Computed values

We ran r²SCAN on the nitrogen-on-oxygen substitutional defect in InGaZnO4 (amorphous, 3 K/ps cooling) (n-type limit (EF at the CBM), chemical potentials set by ½N2 and ½O2, original first shell of the O site: Zn at 1.98 Å, In at 2.15, 2.17 and 2.19 Å) (remark: a learned potential made the glass; not checked against measurements, and a related check on crystals missed; a single hole may be bound too weakly; one site in one model) and found that its charged-state formation energy (q = 0) is 5.13 eV.
We ran r²SCAN+rVV10 on the reaction Si-CH3 + H2 → Si-H + CH4 of one molecule with one Si-CH3 bond in OSG (SiCOH) with two methyl groups per three Si atoms (modeled as Si27C18O45H54) (minimum over the sampled bonds of this type) (remark: this method missed its lab check on reaction energies; the glass is a bond-switching model) and found that its reaction energy ΔE (from the isolated molecule and bare glass, byproduct released as gas, negative if favorable) is -0.15 eV.
When the reaction AlH3F* → AlH3* + F* on W(110) is calculated with RPBE//rev-vdW-DF2, the intrinsic activation energy of the surface step, from the adsorbed reactant is 1.18 eV.
When interstitial O in HfZrO4 in Pc (polar orthorhombic phase, Hf and Zr in alternate (001) planes, charge 0, on the O site with 2 Zr at 2.04 to 2.16 Å and 1 Hf at 2.13 Å, atom: O with 1 O at 1.46 Å, 2 Zr at 2.08 to 2.13 Å and 1 Hf at 2.73 Å, bonded to the defect's own O) is calculated with PBEsol ΔSCF on r²SCAN geometries (remark: such values missed their lab check), the oxygen 1s core-electron binding energy minus its value at the same site in the defect-free lattice is 2.38 eV and the O 1s BE shift referenced to the mean over O sites in the pristine host is 2.16 eV.